Q: What does HSE give for RbNaCdS2 (I-4m2, #119)?
A: The computed lowest direct bandgap is 2.573 eV.

Q: What does RPA@r2SCAN give for ScAuSi (F-43m)?
A: The formation energy from the elements is -0.62 eV atom⁻¹.

Task: estimate the HSE06+BSE result for AlNH2 (P3m1, #156).
Answer: ground-state direct-exciton binding energy 0.993 eV, energy of the lowest optically active exciton 5.400 eV and index of refraction at 589 nm (excitons included) 1.959

Task: estimate the rVV10 result for Nb2ZnCl6 (C2/m, #12) (lattice parameters set to Nb2CdCl6 values) (remark: without LO-TO splitting).
Answer: highest optical phonon frequency at Γ 329 cm^-1

Task: estimate the SevenNet-0 (machine-learned potential) result for chalcopyrite ZnSiN2.
Answer: volume 10.5 Å³ per atom

Task: estimate the r²SCAN result for rock salt HfC (ε_[110] = +1.5%, uniaxial) (remark: without LO-TO splitting).
Answer: highest optical phonon frequency at Γ 430 cm^-1

Task: estimate the GGA-PBEsol result for ZnHfF6 (R-3, #148).
Answer: m_e* 0.58 m₀

Task: estimate the GGA-PBEsol result for LaInO3 (P2_1/m, #11) (remark: without LO-TO splitting).
Answer: highest optical phonon frequency at Γ 611 cm^-1

Q: What does GGA-PBEsol give for BeIn2SnAs2P2 (C2, #5) (at p = 3 GPa)?
A: The wavenumber of the lowest-lying optical phonon at the Brillouin zone centre (negative if imaginary) is 63.38 cm^-1.

Q: What does AM05 give for TiPdCuIn (F-43m, #216)?
A: The density of electronic states g(E) within roughly 0.2 eV on either side of the Fermi level is 0.493 states/eV per atom and the average v_F is 3.336 10⁵ m/s.

Q: What does rigid-ion Morse (force field) give for ilmenite-type ZnSiO3 (R-3) (remark: without LO-TO splitting)?
A: The highest optical phonon frequency at Γ is 922 cm^-1.

Task: estimate the HLE17 result for Hf2ZrZn3Al6 (C2/m, #12).
Answer: density of electronic states g(E) within roughly 0.4 eV on either side of the Fermi level 0.273 states/eV per atom